{"formula": "ZrHf2CN2", "sg": "I4/mmm", "xc": "RPBE", "density of states within about 0.2 eV of the Fermi energy [states/eV per atom]": 0.233}
{"formula": "anti-Ruddlesden-Popper Sr4Sb2O", "sg": "I4/mmm", "case": "+2.25% shear, axes [100] and [001]", "xc": "PBEsol", "remark": "without LO-TO splitting", "highest-frequency Γ mode without LO–TO splitting [1/cm]": 302}
{"formula": "Ga3In2As5", "sg": "Imm2", "case": "biaxial ε_∥ = -1.6%, (001) plane", "xc": "PET-OMAD-S (machine-learned potential)", "volume [Å³/atom]": 24}
{"formula": "ZrTa2", "sg": "I4/mmm", "case": "+3% uniaxial strain along [001], other dimensions held", "xc": "PBEsol", "density of states within about 0.2 eV of the Fermi energy [states/eV per atom]": 1.271, "strain energy per atom [meV atom⁻¹]": 11.25, "uniaxial stress (+ tensile, − compressive) [GPa]": 6.125}
{"formula": "Al4ZrBaGe4", "sg": "P2/m", "xc": "PBE", "calculated band-gap energy [eV]": 0.0}
{"formula": "NiZn", "sg": "R-3m", "case": "started as CuPt type", "xc": "r2SCAN", "remark": "doubtful: it includes the strain energy of another functional's geometry", "enthalpy of formation [eV atom⁻¹]": -0.1}
{"formula": "Nb2MoWS8", "case": "sheet, +0.5% biaxial strain in its plane", "xc": "PBE", "average nearest-neighbor distance ⟨d_NN⟩ [Å]": 2.443, "z_max − z_min of the atomic positions [Å]": 3.151, "distance from tungsten to the closest atom in its first coordination shell [Å]": 2.427, "d_max from W to its first coordination shell [Å]": 2.431}
{"formula": "Zn4CdSSe4", "sg": "R3m", "case": "+0.75% strain applied along the [0001] axis", "xc": "PBE", "calculated direct band gap [eV]": 0.693}